When C substituting for N (next to 6 Zr) in Zr2NbN3 (P-3m1) (1 in 12) is calculated with PBE (remark: doubtful: it includes the strain energy of another functional's geometry), the substitution energy is 1.73 eV.

When a S-on-P substitution (S(P)) in trigonal Al2Ga2N3P (#156) (substituted fraction x = 1/4) is calculated with PBE (remark: doubtful: it includes the strain energy of another functional's geometry), the substitution energy is -0.19 eV.

When Ge substituting for P in LiZnPS4 (I-4) (1 in 5) is calculated with r2SCAN, the substitution energy is 1.29 eV.

We ran PBE on a Bi-on-Ge substitution (Bi(Ge)) in orthorhombic Ga2GeMgN4 (#25) (ε_biaxial = +2%, strain plane (001) in the ordered-cell basis, doping level 1/4) (remark: doubtful: it includes the strain energy of another functional's geometry) and found that its substitution energy is 3.66 eV.

When Fe substituting for Cu (next to 8 Al, 5 Cu and 1 Ir) in IrCu5Al6 (Pmmm) (1 in 10) is calculated with SevenNet-0 (machine-learned potential) (remark: doubtful: it relaxed to a cell whose proportions differ from the given one's by over 8%), the substitution energy is -0.62 eV.

We ran LDA on a Ge-on-As substitution (Ge(As)) (site 5 of 6) in monoclinic As6B5Ga (#8) (substituted fraction x = 1/18) (remark: doubtful: it includes the strain energy of another functional's geometry) and found that its substitution energy is 0.50 eV.

When a S-on-C substitution (S(C)) (next to 4 Nb and 2 Sc) in monoclinic BCNb2Sc2 (#8) (substituted fraction x = 1/4) is calculated with PET-OMat-S (machine-learned potential), the substitution energy is -1.14 eV.

We ran MACE-MPA-0 (machine-learned potential) on a S-on-N substitution (S(N)) (site 4 of 8) in monoclinic GeN4Si2 (#6) (substituted fraction x = 1/16) and found that its substitution energy is 2.73 eV.